Calculated properties

At the r²SCAN molecular dynamics level, the recoil ejection of GeCl from the surface of initially clean asymmetric-dimer Ge(100)-p(2×2) with Cl added to a coverage of 6.3 × 10¹⁴ atoms/cm² (T = 0 K, supercell area 1.28 nm², one trajectory following a 6.591 eV outward normal recoil of the whole GeCl species, with its Ge atom 2.03 Å deeper than the topmost atom and 3 Ge–Ge bonds to the surface) shows a force pulling the GeCl back (at 15.8 fs) of 2.77 eV/Å, a force pulling the GeCl back (at 32.64 fs) of 3.53 eV/Å, a force pulling the GeCl back (at 51.77 fs) of 1.84 eV/Å, a force pulling the GeCl back (at 78.95 fs) of 0.82 eV/Å, a force pulling the GeCl back (at 105.03 fs) of 0.85 eV/Å and a force pulling the GeCl back (at 131.23 fs) of 0.85 eV/Å.

According to HSE06 on r²SCAN geometries, an O atom (bonded to 1 In, 1 Ga and 2 Zn; 2.61 Å from the defect) at an O vacancy with one H 2.1 Å away (charge -1; as H on metal; the missing O was bonded to 2 Ga and 1 Zn; the metals nearest to the vacant site are Ga at 1.4 Å, Ga at 1.4 Å, Zn at 1.9 Å, Ga at 3.8 Å and In at 3.8 Å) in amorphous InGaZnO4 of low density (5.24 g/cm³) (remark: such values missed their lab check; a learned potential made the glass; metals trap two of the electrons, and in HSE06 such forms are almost never as stable as charge +1) has a quadrupole coupling C_Q of ¹⁷O of 2.57 MHz.

At the r²SCAN+rVV10 level, an isolated slab with 6 metal-atom layers built from bulk ferroelectric Pca21 HfO₂ in the (100) orientation (polar c axis, 1 × (3 O → 2 N) per 25 Å² cell on each surface) (remark: not checked against measurements; the k-mesh can miss a band edge) shows an ionisation energy (mean of both faces) of 6.99 eV and an electron affinity (mean of both faces) of 3.48 eV.

According to r²SCAN+rVV10, antipolar orthorhombic HfO₂ (space group Pbca) in which aluminum and yttrium substitute for 3.12% and 3.12% of the cations, respectively, and 1.56% of the oxygen sites are left empty to compensate (zero pressure, one Hf₃₀AlYO₆₃ SQS) (remark: not checked against measurements) has an energy relative to the polar Pca21 phase of -19.5 meV per formula unit.

At the r²SCAN+rVV10 + harmonic transition-state theory on rescaled r²SCAN geometries and vibrations level, migration of the sulfur interstitial in orthorhombic SiTi (Pnma) (along [010], the fastest diffusion direction, p(H₂S) = p(H₂) = 1 bar, assuming a dilute solution and no compound formation) (remark: not checked against measurements) shows a log10 of the permeability in atoms/(m s) (100 °C) of -41.9, a log10 of the permeability in atoms/(m s) (400 °C) of -14.6 and a log10 of the permeability in atoms/(m s) (800 °C) of -1.8.

According to r²SCAN on HSE06 geometries, a niobium-on-zirconium substitution neighboring a chlorine-on-oxygen substitution in monoclinic O₂Zr (charge +1, spin 1/2, on the O site with 3 Zr at a mean 2.09 Å, about C1 symmetry, nucleus: Nb with 6 O at 2.03 to 2.20 Å and 1 Cl at 2.37 Å, part of the defect and with the most spin) (remark: not checked against measurements) has a quadrupole coupling eQVzz/h of ⁹³Nb of 67.8 MHz.

At the harmonic transition-state theory on r²SCAN+rVV10//rev-vdW-DF2 level, the reaction CoCp(CO)2* → Co(cyclo[CCHCHCHCH])(CO)2* + H* on Si-terminated CoSi2(111) precovered with 3.4 (Cp) per nm² (lateral cell area: 1.49 nm²) (remark: the same calculation in rev-vdW-DF2 missed its lab check on clean surfaces' barriers; the barrier may be far too high, as the path may not begin at the reactant's lowest pose; the surface itself rearranges; the layer rearranges into a higher form than its reference, and a lower one may exist; the search may have missed a lower arrangement of the layer; may be too fast, as any rise to the separated fragments isn't counted) shows a log10 of the forward rate constant in s⁻¹ (200 °C) of -7.9, a log10 of the forward rate constant in s⁻¹ (300 °C) of -4.9, a log10 of the forward rate constant in s⁻¹ (400 °C) of -2.7 and a log10 of the reaction probability per collision from the gas (300 °C, if the layer doesn't block it) of -15.7.

At the transition-state theory with Eckart tunneling on CCSD(T)//ωB97X-D3(BJ) level, the gas-phase ligand exchange PtH2(CH3)Cp + BH3 → PtH3Cp + BH2CH3 (remark: not checked against measurements; a lower saddle may exist; part of the path wasn't followed, so the barrier may be higher; its basis overbinds saddles with such heavy atoms, so the barrier is probably too low) shows a log10 of the rate constant in cm³ molecule⁻¹ s⁻¹ (100 °C, high-pressure limit) of -23.4, a log10 of the rate constant in cm³ molecule⁻¹ s⁻¹ (200 °C, high-pressure limit) of -21.2, a log10 of the rate constant in cm³ molecule⁻¹ s⁻¹ (300 °C, high-pressure limit) of -19.8 and a log10 of the rate constant in cm³ molecule⁻¹ s⁻¹ (400 °C, high-pressure limit) of -18.7.